| compound | system | method | remark | Schottky barrier for electrons ΦBn (P away from the contact) [eV] | electron injection barrier at the electrode to which the polarization points [eV] | EF − EV at the interface that the polarisation points away from [eV] | p-type Schottky barrier with polarisation pointing towards the interface [eV] |
|---|---|---|---|---|---|---|---|
| shorted Hf0.5Zr0.5O2 FeCAP (Pca21 phase, (001) orientation) with RuAl(110) on both sides | idealized single-domain stack with sharp interfaces, ordered alloy film of 10 cation planes, its in-plane lattice imposed on RuAl (CsCl prototype), polarization taken as the change from cubic fluorite | r²SCAN+rVV10 | the same calculation in HSE06 missed its lab check | 1.65 | 1.69 | 2.96 | 2.92 |